{"compound": "InAl₂Co₅", "space_group": "I4/mmm", "method": "r2SCAN", "cell volume per atom [Å^3/atom]": 12}